SrCe4O9 in I-4 | r2SCAN | crystallographic density D_x: 6.33 g/cm^3 | E_compound − E_competing phases: 50 meV atom⁻¹ | atomisation energy per atom: 6.66 eV atom⁻¹
NbWNi2B2 in Pmn2_1 | PBE | crystallographic density D_x: 10.72 g/cm^3 | E_compound − E_competing phases: 7 meV atom⁻¹ | atomisation energy per atom: 6.72 eV atom⁻¹ | DOS at the Fermi level: 0.53 per eV per atom
Zr6CuIn2 in P-62m | r2SCAN | crystallographic density D_x: 7.09 g/cm^3 | atomisation energy per atom: 4.99 eV atom⁻¹ | DOS at the Fermi level: 1.041 per eV per atom
Ti3SbH2 in P4_2/mmc | r2SCAN | crystallographic density D_x: 5.94 g/cm^3 | atomisation energy per atom: 4.09 eV atom⁻¹ | DOS at the Fermi level: 0.587 per eV per atom
CsMnCu3As2 in Pnma | r2SCAN+rVV10 | crystallographic density D_x: 6.33 g/cm^3 | E_compound − E_competing phases: 36 meV atom⁻¹ | atomisation energy per atom: 3.55 eV atom⁻¹ | DOS at the Fermi level: 0.21 per eV per atom
Sr2SiO3Br2 in I4/m | r2SCAN | crystallographic density D_x: 4.30 g/cm^3 | E_compound − E_competing phases: -6 meV atom⁻¹ | atomisation energy per atom: 5.39 eV atom⁻¹
MnPtGa4 in P4_2/mmc | r2SCAN | crystallographic density D_x: 8.62 g/cm^3 | E_compound − E_competing phases: 101 meV atom⁻¹ | atomisation energy per atom: 3.68 eV atom⁻¹ | DOS at the Fermi level: 0.38 per eV per atom
LiFeRuO4 in Imma | r2SCAN | crystallographic density D_x: 5.23 g/cm^3 | atomisation energy per atom: 5.00 eV atom⁻¹
CsAg2PS4 in I222 | r2SCAN+rVV10 | crystallographic density D_x: 4.19 g/cm^3 | atomisation energy per atom: 3.45 eV atom⁻¹
Cs3Co2O5 in Cm | r2SCAN+U | crystallographic density D_x: 4.11 g/cm^3 | E_compound − E_competing phases: 45 meV atom⁻¹
NpIn3 in Pm-3m | r2SCAN | crystallographic density D_x: 9.68 g/cm^3
Na3Al7P8 in P-3m1 | r2SCAN+rVV10 | crystallographic density D_x: 2.41 g/cm^3 | atomisation energy per atom: 3.75 eV atom⁻¹
Li5AlSi2 in Pmmn | PBE | crystallographic density D_x: 1.50 g/cm^3 | E_compound − E_competing phases: -7 meV atom⁻¹ | atomisation energy per atom: 2.83 eV atom⁻¹ | DOS at the Fermi level: 0.10 per eV per atom
LiH4BO4 in P2 | r2SCAN+rVV10 | crystallographic density D_x: 1.96 g/cm^3 | atomisation energy per atom: 4.53 eV atom⁻¹; vs lab value: LiH4BO4 (Pbca): density 1.8 g/cm³ (298 K)
Rb2CuNiCl6 in I4/mmm | r2SCAN+rVV10 | crystallographic density D_x: 3.67 g/cm^3 | E_compound − E_competing phases: 29 meV atom⁻¹ | atomisation energy per atom: 3.37 eV atom⁻¹
Na13Hg5 in P-3m1 | PBE | crystallographic density D_x: 4.20 g/cm^3 | E_compound − E_competing phases: 25 meV atom⁻¹ | atomisation energy per atom: 0.98 eV atom⁻¹ | DOS at the Fermi level: 0.42 per eV per atom